Simulation summary

Within DFT-r2SCAN, Zr at the coincidence interface of Ru(0001) with Si-terminated 3C-SiC(111) (substituting on the most open Ru site, one solute atom per 0.76 nm², matched at 4:3 surface cells, rotated by 30°, SiC strained by 1.4% and 1.4%) (remark: not checked against measurements; an idealized interface, with no sites tried inside the SiC) is found to have a ΔE_seg (bulk Ru substitutional reference, negative = exothermic segregation) of -1.62 eV.
Within DFT-r2SCAN, Ag at the coincidence interface between Ru(0001) and bcc Ta(110) (Γ = 1/0.76 atoms/nm², 6:5 interface supercell, twisted by 19.5°, Ta lattice strained 0.2% and -1.8%) (remark: not checked against measurements; an idealized interface, with no sites tried inside the Ta) is found to have an E_seg at the most favorable segregation site, relative to a substitutional site in bulk Ru (negative if bound) of -0.63 eV.